Calculated properties

| Formula | Symmetry | Functional | Result | measured |
|---|---|---|---|---|
| Ba4Hf3O8(O2)2 | C2/c | r2SCAN+rVV10 | volume 15 Å³/atom | - |
| GeMoS2Cl4 | P312 | HSE06 hybrid DFT | calculated least direct gap 2.17 eV; calculated band gap with spin-orbit coupling 2.07 eV | - |
| ordered Cd0.25Zn0.75O | Cmcm | r2SCAN meta-GGA | net magnetic moment 0.0 μB/atom | - |
| KAlTiGeO6 | C2 | derived from HSE06, and from the study of self-trapping (r2SCAN, with the carrier's self-interaction removed), with any spin-orbit correction | calculated band gap, with any spin-orbit shift, less the depth of the self-trapped electron's level 3.48 eV | - |
| RbTi4TaO2N4 | P63/mmc | r2SCAN+rVV10 | bulk modulus 230 GPa | - |
| MgB2C2 | Cmce | r2SCAN meta-GGA | density 2.44 g/cm³; energy above competing phases -117 meV/atom; cohesive energy 6.09 eV/atom | - |
| K6SeS2 | Immm | r2SCAN meta-GGA | formation energy -1.3 eV/atom | - |
| rutile HfO2 | - | HSE06 hybrid DFT | calculated band gap 5.6 eV | HfO2 (phase not stated): band gap 5.5 eV (bulk) |